According to r2SCAN, Sn2AuCs2 (space group C2/c) has a mean atomic volume of 39.2 Å3/atom.

At the HSE06 level, ScAgP2S6 (space group P-31c) shows a calculated bandgap of 2.96 eV.

According to HSE06, W3O6(BO3)2 (space group Cm) has a calculated lowest direct bandgap of 3.83 eV.

According to r2SCAN, Na2ThF6 (space group P321) has a calculated bandgap of 7.35 eV.